{"compound": "Zr3Si3N8", "space_group": "P-6", "method": "HSE06@PBE", "calculated min. direct gap [eV]": 3.295}